First-principles data

Within HSE, V_O in a-In2O3 (180-atom sample no. 3, Fermi level at the conduction band minimum, against ½O2) (remark: a learned potential made the glass; not checked against measurements) is found to have a ΔEf(min) + ΔEm(long-range) for charge state +2 of 2.37 eV.

Randomly placed interstitial C atoms in ScAl3 (No. 221) (5.8 per 100 lattice sites) was studied in LDA on PBEsol geometries, where its g(EF), electronic density of states per atom at the Fermi level equals 0.35 states/(eV atom).

Within r²SCAN, an O atom (bonded to 2 In and 1 Zn; to 3 In and 1 Zn without the defect; 2.79 Å from the defect) at an O vacancy (charge 0; the missing O was bonded to 1 In, 2 Ga and 1 Zn; nearest metals Ga at 1.5 Å, In at 1.9 Å, Zn at 2.0 Å, Ga at 2.4 Å and In at 3.2 Å) in a-InGaZnO (In:Ga:Zn = 2:1:3) (remark: such values missed their lab check; a learned potential made the glass) is found to have a ¹⁷O quadrupolar coupling constant C_Q of 3.30 MHz and an asymmetry parameter of the nuclear quadrupole interaction of 0.77.

The band of the umbrella of CH3 bonded to Si (mixed with the bend of CH bonded to three C; 2 modes per cell) at the reacting site after the step C-H* + SiMe3(NMe2) → C-SiMe3* + HNMe2 on diamond(111), with one H on each top C atom (0.9 nm² cell) was studied in r²SCAN+rVV10 (remark: the product may have lower forms), where its relative contribution of the named vibration to the band equals 62 %.

Within r²SCAN on HSE06 geometries, interstitial H in 4H-SiC (P63mc) (4H polytype, charge 0, spin 1/2, about C3v symmetry, nucleus: Si with 4 C at 1.88 to 1.90 Å, 3.65 Å from the atom with the most spin, mean of 3 alike) (remark: this charge is never the stable one) is found to have an atomic spin population (Voronoi partitioning) of 0.005 electrons.

the dissociation of adsorbed CH2C into adsorbed CHC and H on Rh(211) was studied in harmonic transition-state theory on r²SCAN+rVV10//rev-vdW-DF2 (remark: the same calculation in rev-vdW-DF2 missed its lab check on barriers; the slab's lower magnetic state isn't used), where its lg(k_fwd/s⁻¹) at 200 °C equals 11.0, its lg(k_fwd/s⁻¹) at 300 °C equals 11.3, its lg(k_fwd/s⁻¹) at 400 °C equals 11.5 and its log10 of the reverse rate coefficient in s⁻¹ per surface site at 300 °C, for unit coverages of the reacting species equals 5.4.

Interstitial hafnium diffusion in CuAu-I ordered In0.5Ga0.5As (an ordered alloy, path: the lowest for long-range travel within one plane, charge +2) was studied in r²SCAN (remark: a rival form or path lies close; not checked against measurements), where its ΔP_min, lowest principal value of the transition-state elastic dipole tensor less the orientational average of the ground-state one (P > 0 for expansion) equals -6.2 eV, its middle eigenvalue of ΔP = P_saddle − ⟨P_ground state⟩, with ⟨ ⟩ the average over orientations (positive for lattice expansion) equals -2.8 eV and its largest eigenvalue of ΔPij = Pij(saddle) − ⟨Pij(ground state)⟩ averaged over orientations (positive for lattice expansion) equals -0.1 eV.

Within RPBE//rev-vdW-DF2, CH2C(C)CH adsorbed on Ru/Si-terminated CsCl-type RuSi(110) (remark: the same calculation in rev-vdW-DF2 missed its lab check) is found to have a reaction energy of formation from gaseous CH4 and gaseous H2 of 7.17 eV.

the aqueous cleavage of the Si-Si bond of SiH(OSiH3)(SiH3)-SiH3 (a cluster model of silicon's native oxide) by water (3 further explicit waters, in pure water, associative path) was studied in r²SCAN-D4/SMD//B3LYP-D4 (remark: this method missed its lab check; in ωB97M-V/SMD it lies below a neighboring minimum, so is no barrier from that side), where its Gibbs free energy of the second transition state (H transfer) relative to the separated reactants at 25 °C equals 76.3 kJ mol⁻¹.

Within r²SCAN+rVV10, the NbOI2-type NbOBr2 monolayer (in a form that is antipolar, with alternate rows of cells reversed, on the polar form's lattice) (remark: not checked against measurements) is found to have an E_rel (reference: polar structure) of 0.6 meV per 8-atom cell.

Within r²SCAN+rVV10 on rev-vdW-DF2 geometries, an ordered monolayer of the phosphonic acid C4H11O3P (R-PO(OH)2 → RPO3H* + ½ H2, R = butyl) on unmodified tungsten (110) (3.54 molecules per nm², 1 per cell) (remark: not checked against measurements) is found to have a SAM formation energy per molecule vs the unfunctionalized surface and gas-phase precursor (negative if exothermic) of -3.15 eV and a work function of the bare surface of 5.02 eV.

Within GGA-PBEsol, rutile-structured TiO2 ((001) film strained 50% of the way to the lattice of RhO2, space group P42/mnm, the ideal rutile cell's axes a ≤ b, single domain at 0 K and fixed strain) (remark: the same calculation in r2SCAN+rVV10 missed its lab check; functionals disagree over twofold along one direction; undoped rutile TiO2 comes out much too soft) is found to have a directionally averaged static relative permittivity εr of 355, a total (electronic + ionic) out-of-plane dielectric constant of 570, a static dielectric tensor component εaa of 250, a static κ along the b axis of 250 and a static dielectric constant along c of 570.

Within r²SCAN, the 81 O atoms in non-crystalline In-Zn oxide of metal composition In:Zn = 1:3 (defect-free, quenched sample 3) (remark: such values missed their lab check; a learned potential made the glass) is found to have an all-site mean magnitude of C_Q (e²qQ/h) for ¹⁷O of 2.34 MHz, a mean abs(C_Q) of ¹⁷O (4 sites, O–metal CN = 3) of 3.69 MHz, a mean abs(C_Q) of ¹⁷O (74 sites, O–metal CN = 4) of 2.26 MHz and a mean abs(C_Q) of ¹⁷O (3 sites, O–metal CN = 5) of 2.36 MHz.

Within ωB97M-V//ωB97X-D3(BJ), the gas-phase dissociative ionization e⁻ + Ni(EtCp)(OH) → Ni(EtCp) + OH⁺ + 2 e⁻ (remark: not checked against measurements) is found to have a minimum energy thermochemically required for the reaction at 0 K of 17.01 eV.

Within PBEsol + Boltzmann transport with a constant mean free path, La4C2Br5 (No. 71) (r2SCAN structure, axes a < b < c) (remark: the same calculation in r2SCAN missed its lab check; without dispersion, so weakly bound layers or chains may lie too far apart; a component's sign depends on the scattering that is assumed; may not be converged; so anisotropic that a polycrystal's value can lie far from the mean; numerically unsure, as it hardly conducts in one direction) is found to have a 295 K ordinary Hall coeff. (low field, B along a, − for electrons, + for holes) of 36.9 ×10⁻¹⁰ m³/C, a weak-field ordinary Hall coefficient at 295 K with the magnetic field along the b axis of -39.5 ×10⁻¹⁰ m³/C, an ordinary weak-field Hall coefficient at 295 K with the field along the c axis (negative for electron-like carriers) of -18.3 ×10⁻¹⁰ m³/C and an ordinary ⟨RH⟩ (295 K, B → 0, orientation average) of -6.96 ×10⁻¹⁰ m³/C.

Within r²SCAN+rVV10, perovskite SrTiO3 with 7 Hf for Ti in 8 formula units (one quasi-random cell, stress-free, space group P-1) (remark: not checked against measurements) is found to have a fraction of O character at the top of the valence band of 0.95, a relative contribution of Ti orbitals to the CB edge of 0.72, a relative contribution of Hf orbitals to the CB edge of 0.17 and a relative contribution of O orbitals to the CB edge of 0.08.

a freestanding (001)-oriented Hf0.5Zr0.5O2 thin film 6 cation layers thick, cut from the ferroelectric orthorhombic Pca2_1 phase (polar axis c, Hf and Zr in alternate planes, with 1 × (O replaced by 2 F) on each face per 26 Å² cell, faces named by its polarization as cut) was studied in HSE06 on r²SCAN+rVV10 geometries (remark: not checked against measurements; the film left that phase as it relaxed, and what it became depends on the search), where its surface excess energy per unit area, averaged over the top and bottom surfaces and referenced to the crystal and free HF and H2O at 0 K equals -0.089 J/m^2, its formation energy relative to bulk monoclinic P21/c and gas-phase HF and H2O at 0 K equals 42.6 meV per cation and its vacuum-level shift on going from the negatively to the positively polarised face equals -0.16 eV.

a two-atom system of uncharged Cr and Rb in free space (lowest electronic state found, relative to the separate atoms) was studied in scalar-relativistic r²SCAN (remark: not checked against measurements), where its E_int at R = 0.6 Å equals 852.4 eV, its E_int at R = 0.7 Å equals 511.8 eV, its E_int at R = 0.8 Å equals 312.2 eV, its E_int at R = 0.9 Å equals 192.6 eV, its E_int at R = 1 Å equals 123.4 eV and its E_int at R = 1.1 Å equals 80.18 eV.

An In atom (bonded to 6 O; to 5 O without the defect; 2.57 Å from the defect) at an O vacancy holding two H (charge +2; as one H on metal and a hydroxyl; the missing O was bonded to 2 Ga and 1 Zn; nearest metals Ga at 1.9 Å, Ga at 1.9 Å, Zn at 2.6 Å, In at 3.6 Å and Ga at 3.8 Å) in amorphous InGaZnO4 with a low mass density of 5.24 g cm⁻³ was studied in r²SCAN (remark: not checked against measurements; a learned potential made the glass; without the cell's charged background, about 0.2 eV higher per unit of positive charge; with the core hole its sign may differ), where its In 1s binding energy shift without final-state effects, relative to the In average in the defect-free film equals 0.13 eV and its initial-state In 1s core-level shift (CLS) from the same atom's binding energy in the pristine structure equals 0.16 eV.

Within B3LYP-D4/C-PCM, the intermediate in the aqueous cleavage of the Si-C bond of Si(OH)3-CH2Si(OH)3 (a cluster model of SiC or SiCO) by OH⁻ (3 further explicit waters, etchant at 1 mol/L, associative path; at this point: adduct) is found to have a Si-C bond distance (bond to the leaving group) of 1.895 Å.

An O vacancy (charge +1; the missing O was bonded to 1 In, 1 Ga and 2 Zn; nearest metals Ga at 1.9 Å, Zn at 2.2 Å, Zn at 2.2 Å, In at 2.9 Å and Ga at 3.2 Å) in a-InGaZnO (In:Ga:Zn = 4:2:3) was studied in r²SCAN (remark: not checked against measurements; a learned potential made the glass; this form is never the stable one in HSE06), where its standard deviation σ of the entire In, Ga and H hyperfine pattern in ESR equals 51.8 mT, its standard deviation σ of the entire In, Ga and H hyperfine pattern in ESR after removing the nucleus with the largest contribution equals 9.5 mT and its normalized participation ratio of the spin density (~170-atom cell) equals 0.053.

the insertion SiHCl3(g) + SiF2(g) → SiHF2SiCl3(g) was studied in PBE0-D3(BJ)//ωB97X-D3(BJ), where its enthalpy change from reactants to products at 298 K equals -131.0 kJ mol⁻¹.

In on Hf's site in monoclinic HfO2 (P21/c) (charge -1, no free-carrier scattering, 1e20 defects/cm³, averaged over directions) was studied in HSE06 (partly with r²SCAN force constants) + T-matrix and Boltzmann transport (remark: the same calculation in r2SCAN missed its lab check on dopants that give free carriers; the defect's scattering is probably a little low; the host's anharmonic force constants fit less well than usual), where its lattice thermal conductivity κL at 200 K equals 19.8 W/m-K, its lattice thermal conductivity κL at 400 K equals 9.18 W/m-K and its lattice thermal conductivity κL at 600 K equals 6.19 W/m-K.

Within r²SCAN+rVV10//rev-vdW-DF2, C6H6 adsorbed on Ru(0001) (remark: the same calculation in rev-vdW-DF2 missed its lab check) is found to have a binding energy to the surface (negative if bound) of -2.83 eV and a reaction energy of formation from gaseous CH4 and gaseous H2 of 4.44 eV.